{"formula": "ScCrO3", "sg": "Pnma", "xc": "Boltzmann equation in r²SCAN", "coherence fraction κC/(κP + κC) at room temperature from r2SCAN BTE calculations [%]": 10.58, "average frequency-normalised phonon broadening at room temperature at the r2SCAN level [%]": 2.1}
{"formula": "Cu2In2SiS6", "sg": "No. 9", "xc": "Boltzmann equation in r²SCAN", "coherence fraction κC/(κP + κC) at room temperature from r2SCAN BTE calculations [%]": 16.78, "lattice thermal conductivity anisotropy ratio κ_max/κ_min at room temperature (BTE, r2SCAN)": 1.14, "r2SCAN BTE phonon thermal conductivity κph in the direction of poorest heat conduction at room temperature [W/m·K]": 1.09, "mean relative spectral width of the phonon modes at room temperature from Boltzmann transport theory at the r²SCAN level [%]": 7.11, "κl,avg (300 K, phonon BTE, r2SCAN) [W/m·K]": 1.18}
{"formula": "Cu2BeSiTe4", "sg": "No. 121", "xc": "Boltzmann equation in r²SCAN+rVV10", "coherence fraction κC/(κP + κC) at room temperature from r2SCAN BTE calculations [%]": 0.53, "lattice thermal conductivity anisotropy ratio κ_max/κ_min at room temperature (BTE, r2SCAN)": 1.28, "r2SCAN BTE phonon thermal conductivity κph in the direction of poorest heat conduction at room temperature [W/m·K]": 12.38, "mean relative spectral width of the phonon modes at room temperature from Boltzmann transport theory at the r²SCAN level [%]": 0.87, "κl,avg (300 K, phonon BTE, r2SCAN) [W/m·K]": 14.70, "direction-averaged lattice thermal conductivity κL for 20 nm grains at room temperature from dispersion-corrected r2SCAN [W/m·K]": 2.85}
{"formula": "trirutile magnesium ditantalate", "xc": "Boltzmann equation in r²SCAN", "coherence fraction κC/(κP + κC) at room temperature from r2SCAN BTE calculations [%]": 8.37, "mean relative spectral width of the phonon modes at room temperature from Boltzmann transport theory at the r²SCAN level [%]": 2.97, "κl,avg (300 K, phonon BTE, r2SCAN) [W/m·K]": 6.52, "r²SCAN κl,avg at room temperature and grain size d = 50 nm [W/m·K]": 4}
{"formula": "orthorhombic palladium disulfide", "sg": "No. 61", "xc": "Boltzmann equation in r²SCAN+rVV10", "coherence fraction κC/(κP + κC) at room temperature from r2SCAN BTE calculations [%]": 0.26, "lattice thermal conductivity anisotropy ratio κ_max/κ_min at room temperature (BTE, r2SCAN)": 11.62, "r2SCAN BTE phonon thermal conductivity κph in the direction of poorest heat conduction at room temperature [W/m·K]": 2.96, "mean relative spectral width of the phonon modes at room temperature from Boltzmann transport theory at the r²SCAN level [%]": 0.57, "r²SCAN+rVV10 κl,avg at room temperature [W/m·K]": 22.5}
{"formula": "BeCdGe2As4", "sg": "No. 82", "xc": "Boltzmann equation in r²SCAN", "coherence fraction κC/(κP + κC) at room temperature from r2SCAN BTE calculations [%]": 0.32, "lattice thermal conductivity anisotropy ratio κ_max/κ_min at room temperature (BTE, r2SCAN)": 1.26, "r2SCAN BTE phonon thermal conductivity κph in the direction of poorest heat conduction at room temperature [W/m·K]": 12.16, "mean relative spectral width of the phonon modes at room temperature from Boltzmann transport theory at the r²SCAN level [%]": 0.56, "directionally averaged lattice contribution to the thermal conductivity at room temperature (DFT, r2SCAN) [W/m·K]": 14.3}
{"formula": "Mo3Zn2N", "sg": "No. 213", "xc": "Boltzmann equation in r²SCAN", "coherence fraction κC/(κP + κC) at room temperature from r2SCAN BTE calculations [%]": 11.17, "mean relative spectral width of the phonon modes at room temperature from Boltzmann transport theory at the r²SCAN level [%]": 1.08}
{"formula": "AgCdInS3", "sg": "No. 8", "xc": "Boltzmann equation in r²SCAN+rVV10", "coherence fraction κC/(κP + κC) at room temperature from r2SCAN BTE calculations [%]": 9.14, "lattice thermal conductivity anisotropy ratio κ_max/κ_min at room temperature (BTE, r2SCAN)": 1.75, "r2SCAN BTE phonon thermal conductivity κph in the direction of poorest heat conduction at room temperature [W/m·K]": 0.86, "mean relative spectral width of the phonon modes at room temperature from Boltzmann transport theory at the r²SCAN level [%]": 3.66, "κl,avg (300 K, phonon BTE, r2SCAN) [W/m·K]": 1.10}
{"formula": "Sr2Sn", "sg": "Pnma", "xc": "Boltzmann equation in r²SCAN", "coherence fraction κC/(κP + κC) at room temperature from r2SCAN BTE calculations [%]": 11.88, "lattice thermal conductivity anisotropy ratio κ_max/κ_min at room temperature (BTE, r2SCAN)": 1.06, "smallest principal value of the lattice thermal conductivity tensor at room temperature calculated with the r²SCAN functional [W/m·K]": 1.02, "mean relative spectral width of the phonon modes at room temperature from Boltzmann transport theory at the r²SCAN level [%]": 2.04, "κl,avg (300 K, phonon BTE, r2SCAN) [W/m·K]": 1.06}
{"formula": "RaGe6N8", "sg": "No. 44", "xc": "Boltzmann equation in r²SCAN", "coherence fraction κC/(κP + κC) at room temperature from r2SCAN BTE calculations [%]": 2.31, "mean relative spectral width of the phonon modes at room temperature from Boltzmann transport theory at the r²SCAN level [%]": 0.78, "directionally averaged lattice contribution to the thermal conductivity at room temperature (DFT, r2SCAN) [W/m·K]": 10.6}
{"formula": "CaGeN", "sg": "P4/nmm", "xc": "Boltzmann equation in r²SCAN", "coherence fraction κC/(κP + κC) at room temperature from r2SCAN BTE calculations [%]": 2.52, "average frequency-normalised phonon broadening at room temperature at the r2SCAN level [%]": 1.7}
{"formula": "MgGa2PbAs4", "sg": "No. 121", "xc": "Boltzmann equation in r²SCAN+rVV10", "coherence fraction κC/(κP + κC) at room temperature from r2SCAN BTE calculations [%]": 0.98, "lattice thermal conductivity anisotropy ratio κ_max/κ_min at room temperature (BTE, r2SCAN)": 1.15, "r2SCAN BTE phonon thermal conductivity κph in the direction of poorest heat conduction at room temperature [W/m·K]": 9.25, "mean relative spectral width of the phonon modes at room temperature from Boltzmann transport theory at the r²SCAN level [%]": 0.77, "r²SCAN+rVV10 κl,avg at room temperature [W/m·K]": 10.2}
{"formula": "BaSr2UN4", "sg": "No. 42", "xc": "Boltzmann equation in r²SCAN", "coherence fraction κC/(κP + κC) at room temperature from r2SCAN BTE calculations [%]": 7.32, "lattice thermal conductivity anisotropy ratio κ_max/κ_min at room temperature (BTE, r2SCAN)": 2.13, "r2SCAN BTE phonon thermal conductivity κph in the direction of poorest heat conduction at room temperature [W/m·K]": 2.66, "mean relative spectral width of the phonon modes at room temperature from Boltzmann transport theory at the r²SCAN level [%]": 3.30, "directionally averaged lattice contribution to the thermal conductivity at room temperature (DFT, r2SCAN) [W/m·K]": 3.87}
{"formula": "MgCdTeSe", "sg": "R3m", "xc": "Boltzmann equation in r²SCAN+rVV10", "coherence fraction κC/(κP + κC) at room temperature from r2SCAN BTE calculations [%]": 0.87, "lattice thermal conductivity anisotropy ratio κ_max/κ_min at room temperature (BTE, r2SCAN)": 1.27, "r2SCAN BTE phonon thermal conductivity κph in the direction of poorest heat conduction at room temperature [W/m·K]": 5.53, "mean relative spectral width of the phonon modes at room temperature from Boltzmann transport theory at the r²SCAN level [%]": 1.48, "κl,avg (300 K, phonon BTE, r2SCAN) [W/m·K]": 6.55}
{"formula": "Ga2SiS", "sg": "No. 122", "xc": "Boltzmann equation in r²SCAN", "coherence fraction κC/(κP + κC) at room temperature from r2SCAN BTE calculations [%]": 1.65, "lattice thermal conductivity anisotropy ratio κ_max/κ_min at room temperature (BTE, r2SCAN)": 1.04, "r2SCAN BTE phonon thermal conductivity κph in the direction of poorest heat conduction at room temperature [W/m·K]": 12.95, "mean relative spectral width of the phonon modes at room temperature from Boltzmann transport theory at the r²SCAN level [%]": 1.45, "κl,avg (300 K, phonon BTE, r2SCAN) [W/m·K]": 13.10}
{"formula": "pyrite-type magnesium ditelluride", "xc": "Boltzmann equation in r²SCAN+rVV10", "coherence fraction κC/(κP + κC) at room temperature from r2SCAN BTE calculations [%]": 2.22, "lattice thermal conductivity anisotropy ratio κ_max/κ_min at room temperature (BTE, r2SCAN)": 1.00, "r2SCAN BTE phonon thermal conductivity κph in the direction of poorest heat conduction at room temperature [W/m·K]": 4.39, "mean relative spectral width of the phonon modes at room temperature from Boltzmann transport theory at the r²SCAN level [%]": 1.38, "r²SCAN+rVV10 κl,avg at room temperature [W/m·K]": 4.39}
{"formula": "V8O", "sg": "No. 136", "xc": "Boltzmann equation in r²SCAN+rVV10", "coherence fraction κC/(κP + κC) at room temperature from r2SCAN BTE calculations [%]": 1.00, "mean relative spectral width of the phonon modes at room temperature from Boltzmann transport theory at the r²SCAN level [%]": 0.30}
{"formula": "Ga2GeS", "sg": "No. 122", "xc": "Boltzmann equation in r²SCAN+rVV10", "coherence fraction κC/(κP + κC) at room temperature from r2SCAN BTE calculations [%]": 2.00, "lattice thermal conductivity anisotropy ratio κ_max/κ_min at room temperature (BTE, r2SCAN)": 1.01, "r2SCAN BTE phonon thermal conductivity κph in the direction of poorest heat conduction at room temperature [W/m·K]": 10.68, "mean relative spectral width of the phonon modes at room temperature from Boltzmann transport theory at the r²SCAN level [%]": 1.50, "κl,avg (300 K, phonon BTE, r2SCAN) [W/m·K]": 10.77}
{"formula": "NaMgSb", "sg": "No. 129", "xc": "Boltzmann equation in r²SCAN", "coherence fraction κC/(κP + κC) at room temperature from r2SCAN BTE calculations [%]": 3.86, "maximum-to-minimum directional phonon thermal conductivity ratio at room temperature from the r²SCAN functional": 1.69, "smallest principal value of the lattice thermal conductivity tensor at room temperature calculated with the r²SCAN functional [W/m·K]": 1.65, "average frequency-normalised phonon broadening at room temperature at the r2SCAN level [%]": 3.8, "κl,avg (300 K, phonon BTE, r2SCAN) [W/m·K]": 2.41}
{"formula": "MgCdSe2", "sg": "No. 115", "xc": "Boltzmann equation in r²SCAN", "coherence fraction κC/(κP + κC) at room temperature from r2SCAN BTE calculations [%]": 0.78, "lattice thermal conductivity anisotropy ratio κ_max/κ_min at room temperature (BTE, r2SCAN)": 1.21, "r2SCAN BTE phonon thermal conductivity κph in the direction of poorest heat conduction at room temperature [W/m·K]": 6.63, "mean relative spectral width of the phonon modes at room temperature from Boltzmann transport theory at the r²SCAN level [%]": 1.11, "κl,avg (300 K, phonon BTE, r2SCAN) [W/m·K]": 7.57}
{"formula": "samarium monoaluminate", "sg": "No. 62", "xc": "Boltzmann equation in r²SCAN", "coherence fraction κC/(κP + κC) at room temperature from r2SCAN BTE calculations [%]": 7.86, "lattice thermal conductivity anisotropy ratio κ_max/κ_min at room temperature (BTE, r2SCAN)": 1.30, "r2SCAN BTE phonon thermal conductivity κph in the direction of poorest heat conduction at room temperature [W/m·K]": 7.62, "mean relative spectral width of the phonon modes at room temperature from Boltzmann transport theory at the r²SCAN level [%]": 1.91, "directionally averaged lattice contribution to the thermal conductivity at room temperature (DFT, r2SCAN) [W/m·K]": 8.69}
{"formula": "Bi2AsS2", "sg": "C2/m", "xc": "Boltzmann equation in r²SCAN+rVV10", "coherence fraction κC/(κP + κC) at room temperature from r2SCAN BTE calculations [%]": 5.60, "lattice thermal conductivity anisotropy ratio κ_max/κ_min at room temperature (BTE, r2SCAN)": 2.96, "r2SCAN BTE phonon thermal conductivity κph in the direction of poorest heat conduction at room temperature [W/m·K]": 1.18, "mean relative spectral width of the phonon modes at room temperature from Boltzmann transport theory at the r²SCAN level [%]": 3.15, "κl,avg (300 K, phonon BTE, r2SCAN) [W/m·K]": 2.01}
{"formula": "chalcopyrite BeSnAs2", "sg": "I-42d", "xc": "Boltzmann equation in r²SCAN", "coherence fraction κC/(κP + κC) at room temperature from r2SCAN BTE calculations [%]": 0.39, "lattice thermal conductivity anisotropy ratio κ_max/κ_min at room temperature (BTE, r2SCAN)": 1.11, "r2SCAN BTE phonon thermal conductivity κph in the direction of poorest heat conduction at room temperature [W/m·K]": 23.97, "mean relative spectral width of the phonon modes at room temperature from Boltzmann transport theory at the r²SCAN level [%]": 0.28, "κl,avg (300 K, phonon BTE, r2SCAN) [W/m·K]": 25.73}
{"formula": "ZnBeSi2N4", "sg": "I-4", "xc": "Boltzmann equation in r²SCAN", "coherence fraction κC/(κP + κC) at room temperature from r2SCAN BTE calculations [%]": 0.23, "maximum-to-minimum directional phonon thermal conductivity ratio at room temperature from the r²SCAN functional": 1.25, "smallest principal value of the lattice thermal conductivity tensor at room temperature calculated with the r²SCAN functional [W/m·K]": 48.91, "average frequency-normalised phonon broadening at room temperature at the r2SCAN level [%]": 0.4, "κl,avg (300 K, phonon BTE, r2SCAN) [W/m·K]": 53.07}